Simulation summary

PBEsol run on zinc-blende beryllium monosulfide, Bi replacing Be, 6.25% Bi (remark: doubtful: the moment doesn't fit the electron count, so bands are partly filled on this k-mesh) finished: M_tot per cell = 0.778 μ_B, maximum site-projected spin moment = 0.110 μ_B
PBEsol run on BaRu2O6 (space group P-31m) finished: Hill-averaged shear modulus G_H = 33.47 GPa, Hill-averaged Young's modulus = 90.03 GPa, C11 = 207.1 GPa, C12 = 135.1 GPa, C13 = 56.74 GPa, C33 = 89.56 GPa
ωB97X run on RbKNaSb (space group F-43m), Sn replacing Sb, 1 in 8 (remark: doubtful) finished: computed width of the largest electronic gap close to E_F = 4.635 eV, computed gap between the highest occupied and lowest unoccupied levels = 4.635 eV
r2SCAN run on Ti3Cu3S8 (space group R-3m), neutral Cu vacancy (4-fold site), 28-atom cell finished: near-Fermi-level density of states (DOS, window half-width ≈ 0.4 eV) = 0.361 states/eV per atom
r2SCAN+D3(BJ) run on BiSe2 (space group C2/m), sheet, 2 layers finished: computed energy gap = 1.22 eV
CAM-B3LYP run on Na2Sb2SeS3 (space group Pm) finished: absorption edge at α = 10 μm⁻¹ = 4.681 eV, reflectance at 589 nm = 20.03 %, optical constant n at 589 nm = 2.620, optical extinction coefficient at a wavelength of 589 nm = 0.000, optical constant n at 193 nm = 3.471, optical extinction coefficient at a wavelength of 193 nm = 2.334
optB88-vdW run on Nb3W2Mo3 (space group P-1) finished: near-Fermi-level density of states (DOS, window half-width ≈ 0.2 eV) = 0.482 states/eV per atom
HSE12s run on Rh5Pd (space group P4/mmm), (110) slab, 7.6 Å film (remark: doubtful: it includes the strain energy of another functional's geometry) finished: surface energy per unit area = 2.55 J/m2
vdW-DF3-opt2 run on SrCa2Zn2Ga2 (space group R-3m), neutral Zn vacancy, 28-atom cell finished: near-Fermi-level density of states (DOS, window half-width ≈ 0.4 eV) = 0.494 states/eV per atom
r2SCAN+rVV10 run on Ti2FeRh2CuAl2 (space group P-4m2), neutral antisite Ti on the Rh sublattice (site 1 of 2), 32-atom cell finished: near-Fermi-level density of states (DOS, window half-width ≈ 0.4 eV) = 0.434 states/eV per atom, spin polarization ratio near the Fermi energy = -11.64 %, M_tot per cell = 3.166 μ_B, maximum site-projected spin moment = 1.345 μ_B
LDA run on InGa3Se3S, atomically thin sheet finished: computed width of the largest electronic gap close to E_F = 1.623 eV, computed gap between the highest occupied and lowest unoccupied levels = 1.623 eV
HSE06 run on In2TeS4 (space group I4/m), (100) slab, 7.3 Å film finished: ionization potential (IP) = 6.54 eV
r2SCAN run on orthorhombic perovskite calcium ruthenium trioxide, (001) slab, 5.3 Å film finished: net magnetic moment μ = 0.40 μB/atom
HSE06 run on Sc3In2GaN6 (space group P-3m1), O replacing N (next to 3 Ga and 3 In), 1 in 18 finished: computed width of the largest electronic gap close to E_F = 1.599 eV, computed gap between the highest occupied and lowest unoccupied levels = 0.000 eV
PET-OMAD-S (machine-learned potential) run on Nb5Au2 (space group I4/mmm), neutral antisite Nb on the Au sublattice, 35-atom cell, Au-rich finished: energy of formation = 0.88 eV
optPBE-vdW run on TlFeBr3 (space group Pnma), (001) slab, 22.6 Å film (remark: doubtful: it includes the strain energy of another functional's geometry) finished: surface energy per unit area = 0.24 J/m2